Q: What does GGA-PBEsol give for Mo4WNb2 (100) in Fmm2 (film thickness 6.3 Å)?
A: The surface energy σ is 3.58 J m-2.

Task: estimate the MACE-MPA-0 (machine-learned potential) result for ZnSr2Ba (110) in P4/mmm (film thickness 11.2 Å).
Answer: surface energy σ 0.34 J m-2

Task: estimate the LDA result for the (110) surface of U2PtC2 in I4/mmm (9.8 Å film).
Answer: surface energy σ 1.76 J m-2

Q: What does GGA-PBEsol give for the (10-10) surface of MnCu4In in P63mc (8.4 Å film)?
A: The surface energy σ is 1.50 J m-2.

Task: estimate the LDA result for TiZrSi (001) in I4/mmm (film thickness 22.0 Å) (remark: doubtful: it includes the strain energy of another functional's geometry).
Answer: surface energy σ 1.97 J m-2

Task: estimate the GGA-PBEsol result for ordered LaNiAs0.5P0.5 (11-20) in P-6m2 (film thickness 8.1 Å).
Answer: surface energy σ 1.43 J m-2

Task: estimate the r²SCAN+SOC result for Ag2Pt (10-11) in P-3m1 (film thickness 11.4 Å) (remark: doubtful: it includes the strain energy of another functional's geometry).
Answer: surface energy σ 1.45 J m-2

Task: estimate the GGA-PBEsol result for ZnNdAsO (100) in P4/nmm (film thickness 8.0 Å).
Answer: surface energy σ 0.90 J m-2

Q: What does AM05 give for the (010) surface of NbWAl6 in C2/m (9.7 Å film) (remark: doubtful: it includes the strain energy of another functional's geometry)?
A: The surface energy σ is 2.06 J m-2.

Task: estimate the r²SCAN result for the (100) surface of Sr3Al2Sn2 in Immm (4.5 Å film).
Answer: surface energy σ 0.80 J m-2

Task: estimate the SevenNet-l3i5 (machine-learned potential) result for the (10-10) surface of In5Sn in R32 (4.9 Å film).
Answer: surface energy σ 0.31 J m-2

Task: estimate the HISS result for AlMn2Si (110) in P4/mmm (film thickness 8.1 Å) (remark: doubtful: it includes the strain energy of another functional's geometry).
Answer: surface energy σ -0.11 J m-2

Q: What does LDA give for Sn3U (111) in Pm-3m (film thickness 7.9 Å) (remark: not the ground state; doubtful: it includes the strain energy of another functional's geometry)?
A: The surface energy σ is 0.98 J m-2.

Task: estimate the LDA result for the (10-11) surface of Li2NbF6 in P-31m (12.5 Å film) (remark: doubtful: it includes the strain energy of another functional's geometry).
Answer: surface energy σ 0.58 J m-2

Q: What does r²SCAN give for ScFrSe2 (11-20) in P6_3/mmc (film thickness 4.0 Å)?
A: The surface energy σ is 0.19 J m-2.

Task: estimate the optPBE-vdW result for the (110) surface of V2NbTa2C5 in I4/mmm (8.7 Å film) (remark: doubtful: it includes the strain energy of another functional's geometry).
Answer: surface energy σ 1.47 J m-2

Task: estimate the LDA result for the (11-20) surface of Ag3Cu in P-6m2 (5.6 Å film) (remark: doubtful: it includes the strain energy of another functional's geometry).
Answer: surface energy σ 1.36 J m-2

Q: What does GGA-PBEsol give for the (001) surface of Co5Ni2 in C2/m (5.4 Å film)?
A: The surface energy σ is 3.03 J m-2.

Task: estimate the PET-OMAD-S (machine-learned potential) result for the (010) surface of In4AlP2As3 in Cm (8.4 Å film).
Answer: surface energy σ 0.62 J m-2

Task: estimate the PET-OMat-S (machine-learned potential) result for In4MgSr5 (110) in P4/mmm (film thickness 5.7 Å).
Answer: surface energy σ 0.37 J m-2

Task: estimate the MACE-MPA-0 (machine-learned potential) result for the (11-20) surface of WN2 in P6422 (9.7 Å film).
Answer: surface energy σ 2.14 J m-2

Task: estimate the PET-MAD-S 1.6 (machine-learned potential) result for the (10-10) surface of Ca3PtAl3Sn2 in P-62m (18.8 Å film).
Answer: surface energy σ 0.92 J m-2

Task: estimate the r²SCAN result for the (010) surface of Ti3Ir in Immm (8.8 Å film).
Answer: surface energy σ 2.20 J m-2

Q: What does EAM (force field) give for MoW4Ta2 (010) in Cm (film thickness 9.0 Å)?
A: The surface energy σ is 2.36 J m-2.

Task: estimate the HSE result for BiPbFr (010) in Imm2 (film thickness 14.3 Å).
Answer: surface energy σ 0.12 J m-2

Task: estimate the r²SCAN+SOC result for Y6P5As (010) in C2/m (film thickness 11.9 Å) (remark: doubtful: it includes the strain energy of another functional's geometry).
Answer: surface energy σ 1.62 J m-2

Task: estimate the HSE result for the (110) surface of Sc3CoZn2 in P4/mmm (9.0 Å film) (remark: doubtful: it includes the strain energy of another functional's geometry).
Answer: surface energy σ 1.58 J m-2

Q: What does GGA-PBEsol give for Cu3TiHf (100) in P4/nmm (film thickness 4.8 Å)?
A: The surface energy σ is 2.26 J m-2.

Task: estimate the GGA-PBEsol result for AlCo2Mo (110) in Fm-3m (film thickness 8.2 Å).
Answer: surface energy σ 2.22 J m-2

Task: estimate the r²SCAN result for CoRuTi2Si2 (100) in Pmn2_1 (film thickness 7.6 Å).
Answer: surface energy σ 2.63 J m-2

Task: estimate the GGA-PBEsol result for Pd2Sc3 (110) in P4/mmm (film thickness 4.6 Å).
Answer: surface energy σ 1.23 J m-2

Task: estimate the GGA-PBEsol result for Au6SrSi (10-10) in R-3m (film thickness 9.7 Å).
Answer: surface energy σ 0.64 J m-2